rutile RhO2, -1.5% biaxial strain in the (110) plane; DFT-r2SCAN; calculated band-gap energy 0.0 eV
zinc-blende ZnSe (F-43m), +2% uniaxial strain along [001], other dimensions held; DFT-PBEsol; directionally averaged hole effective mass (harmonic mean) 0.209 m_e; strain energy per atom 2.182 meV atom⁻¹; σ (uniaxial, tension positive) 1.736 GPa; vs lab value: unstrained ZnSe (F-43m): hole mass 0.6 m_e (density-of-states)
CsBr2F (P4/mmm, #123), +3% biaxial strain in the (001) plane; AM05; calculated direct gap Eg,dir 1.717 eV
GaAl2N3 (P3m1, #156); DFT-PBEsol; unit cell dimension a 3.125 Å; lattice parameter c 7.654 Å; volumetric mass density 4.250 g/cm³; ⟨dNN⟩ 1.901 Å
AlB2-type HfB2 (P6/mmm), at 10 GPa; DFT (LDA) (remark: without LO-TO splitting); highest Γ-point phonon frequency 870 cm^-1
GaAlN2 (P3m1); DFT-PBEsol; cell volume per atom 11 A^3/atom
CdO (Fm-3m, #225), +1.6% uniaxial strain along [111]; DFT-PBE; near-Fermi-level density of states (DOS, window half-width ≈ 0.2 eV) 0.040 states/eV per atom
CaC2-type YC2, at 6 GPa; DFT-r2SCAN; volumetric change -4.633 %